First-principles data

r2SCAN on r2SCAN+rVV10 geometries predicts that a C atom (in C6H15O3Ti; bonded to 3 H and C; one of 4 alike) of the adsorbed product of the step O-Ti(OiPr)3* + H2O → O-Ti(OH)(OiPr)2* + iPrOH (earlier: Ti(OiPr)4 binds at O-H and loses OiPr as iPrOH) on hydroxylated anatase TiO2(001), with 4.7 terminal OH per nm² (coverage 0.78 per nm²) (remark: the real surface's full reconstruction is left out; the product may have lower forms) has a C Bader charge (ground state) of 0.06 e, a Bader charge of C with the core hole (hole charge included) of -1.10 e, an increase in the adsorbate's Bader electron population with the core hole (an overestimate of the charge transfer) of 0.11 and a CLS_max − CLS_min for C 1s over like atoms (initial state) of 0.24 eV.
HISS predicts that a Si(110) substrate with a SiO2 interfacial layer (IL) under HfO2 (interface 1, the upper (110) face of Si against SiO2) (remark: one small model of the interface; the same calculation in HSE06 missed its lab check) has a ΔEv (Si VBM − a-SiO2 VBM) of 4.04 eV and a conduction-band discontinuity ΔEc, amorphous SiO2 minus Si of 3.09 eV.
HSE06-D3//r2SCAN+rVV10 gives ClF3 on am-SiO2 with a surface OH concentration of 4.1×10¹⁴ cm⁻² (adsorbed without dissociation, 0.69/nm²) (remark: the same calculation in r2SCAN+rVV10 missed its lab check; one small patch, and a learned potential made the glass; the surface is metastable, as it has a lower form) an E_ads (negative for stable adsorption) of -0.58 eV.
HSE06 + one-dimensional multiphonon theory gives C on Ge's site next to a vacancy of Ge in diamond-cubic Ge (Fd-3m) (net spin 2 μB at charge -2 and 1 μB at charge -3) (remark: the spin is unsure; less sure for a partly filled level; depends on the cell's size; from an extrapolated curve; such values missed their lab check badly, and real capture can be far faster) an electron capture cross-section σn at 300 K via direct multiphonon emission, defect charge q = -2 before capture of 3.4e-17 cm², an electron capture cross-section σn at 150 K via direct multiphonon emission, defect charge q = -2 before capture of 5.2e-18 cm², an electron capture cross-section σn at 450 K via direct multiphonon emission, defect charge q = -2 before capture of 6.9e-17 cm², an electron capture coefficient Cn at 300 K by direct multiphonon capture, initial charge state -2 of 8.7e-10 cm³/s and an Ea of the electron capture cross section around 300 K, defect initially in charge state -2 of 0.05 eV.